[r2SCAN meta-GGA] InGaZnO4 (amorphous, low density, 4.75 g/cm³), O atom (neighbours Ga at 1.85 Å (which has 3 O), In at 2.05 Å (5 O), In at 2.14 Å (5 O); 5.68 Å from the defect) at an O vacancy holding one H (charge 0; as H on metal; the missing O was bonded to 1 Ga and 3 Zn; nearest metals Ga at 1.6 Å, Zn at 1.8 Å, Zn at 2.2 Å, Zn at 3.7 Å and Zn at 3.8 Å) (remark: not checked against measurements; a learned potential made the glass; this form is never the stable one in HSE06): one-third of the trace of the ¹⁷O hyperfine tensor = -60.7 MHz, smallest-magnitude principal component of the oxygen-17 hyperfine interaction = -51.5 MHz, intermediate-magnitude principal value of the ¹⁷O hyperfine tensor = -52.0 MHz, ¹⁷O hyperfine tensor eigenvalue of greatest magnitude = -78.5 MHz
[HSE06 on r2SCAN geometries] amorphous oxide of Ga and Zn in the atomic ratio 1:1, O atom (neighbours Ga at 1.87 Å (which has 4 O), Ga at 1.88 Å (4 O), Zn at 2.00 Å (3 O); 3.35 Å from the defect) at an O vacancy holding one H (charge 0; as H on metal; the missing O was bonded to 2 Ga and 1 Zn; nearest metals Ga at 1.8 Å, Zn at 2.0 Å, Ga at 2.9 Å, Zn at 3.0 Å and Zn at 3.1 Å) (remark: not checked against measurements; a learned potential made the glass; this form is never the stable one in HSE06): one-third of the trace of the ¹⁷O hyperfine tensor = -61.2 MHz, smallest-magnitude principal component of the oxygen-17 hyperfine interaction = -51.7 MHz, intermediate-magnitude principal value of the ¹⁷O hyperfine tensor = -51.8 MHz, ¹⁷O hyperfine tensor eigenvalue of greatest magnitude = -80.0 MHz